## CsRbCa2H6 (Fm-3m)
DFT-r2SCAN results
mean electron effective mass: 0.49 electron masses